First-principles data

crystal; system; method; remark; result
the reaction CCHCH2CCCH2CH2CHO* + O* → CCHCH2CCCH2CH2CO* + OH* on Ru(0001); -; harmonic transition-state theory on RPBE//rev-vdW-DF2; a lower path, on which other bonds change too, may exist; "log10 of the forward reaction rate per site in s⁻¹ at unit coverages and 200 °C -2.2; log10 of the forward reaction rate per site in s⁻¹ at unit coverages and 300 °C 0.5; log10 of the forward reaction rate per site in s⁻¹ at unit coverages and 400 °C 2.4; log₁₀(k_−1/s⁻¹), reverse step, per site with θ = 1 for each reacting adsorbate, T = 300 °C 0.3"
SiH4/4H-SiC(11-20) (bare); coverage 0.93 per nm², intact; RPA@PBEsol//r²SCAN+rVV10; "not checked against measurements; at best metastable, as a reacted form is lower in r2SCAN+rVV10"; adsorption energy E_ads (negative = exothermic) -0.44 eV